Formula & Symmetry & Case & Method & ΔE$_f$ [eV atom⁻¹] & measured \\
\hline
Mn$_3$InAl$_5$ & P4/nmm & - & r²SCAN & -0.2 & - \\
Pa$_3$C$_4$ & I$\bar{4}$3d & - & r²SCAN & -0.2 & - \\
MgMoCo & Ama2 & - & r²SCAN & 0.1 & - \\
MnRuCu$_3$As & P2$_1$/m & - & r²SCAN & -0.1 & - \\
MnAl$_3$N$_4$ & P3m1 & - & r²SCAN & -1.3 & - \\
SrCO3 & P63/m & - & r²SCAN & -2.4 & SrCO3 (strontianite, Pnma): formation enthalpy = -1218.7 kJ/mol (298 K) \\
BeMnF6 & Imm2 & - & r2SCAN+U & -2.8 & - \\
TiV2In & Fm-3m & - & r²SCAN & -0.1 & - \\
RhNb$_2$O$_7$ & Pnna & - & r2SCAN+rVV10 & -2.3 & - \\
Mg3O2 & P-3m1 & - & r²SCAN & -2.2 & - \\
Zn$_3$InAlN$_4$ & Pc & - & r²SCAN & -0.4 & - \\
Sr$_7$Ru$_8$O$_{24}$ & P4/mmm & - & r²SCAN & -1.9 & - \\
Pd$_2$InSb$_3$ & P2$_1$ & spin-restricted & r2SCAN+rVV10 & -0.3 & - \\
MgCo2Be8Si & R3m & - & r²SCAN & -0.2 & - \\
Fe3ErN4 & Cm & - & r²SCAN & -0.5 & - \\
nickel pyrovanadate & C2/c & - & HSE & -2.1 & - \\
Hf$_2$MoO$_6$ & P$\bar{1}$ & - & r2SCAN+U & -3.2 & - \\
LiMn4Ir2Pt5 & P4/mmm & - & r²SCAN & -0.4 & - \\
Cu$_2$Cr$_3$F$_{21}$ & P$\bar{1}$ & - & r2SCAN+U+rVV10 & -2.1 & - \\
Lu$_2$MoO$_5$ & C2/m & - & r²SCAN & -3.2 & - \\
Ni$_2$InAlO$_5$ & P2$_1$ & - & r2SCAN+U & -2.0 & - \\
RuSbTe4 & Pm & - & r2SCAN+rVV10 & -0.2 & - \\
Zn2ZrO4 & Cc & - & r²SCAN & -2.5 & - \\
pentanickel tetraphosphide & P3m1 & - & r²SCAN & -0.3 & - \\
V$_2$Ni & Cmmm & - & r²SCAN & -0.2 & - \\
NiPtF$_6$ & Fm$\bar{3}$m & - & r²SCAN & -1.7 & - \\
Fe2CuGe & P4/mmm & - & r²SCAN & 0.0 & - \\
Pt$_2$GaB$_2$ & C2/m & - & r²SCAN & -0.3 & - \\
Rh$_6$BeAl$_5$ & P4/mmm & - & r²SCAN & -1.1 & - \\
hexagonal diamond tin & - & spin-restricted & r²SCAN & 0.0 & Sn (grey, Fd-3m): formation enthalpy = -2.09 kJ/mol (298 K, relative to white Sn) \\
Hf$_7$Fe$_6$Ge$_6$H$_8$ & I4/mmm & - & r²SCAN & -0.4 & - \\
Al$_2$C & P$\bar{3}$m1 & - & r²SCAN & -0.1 & - \\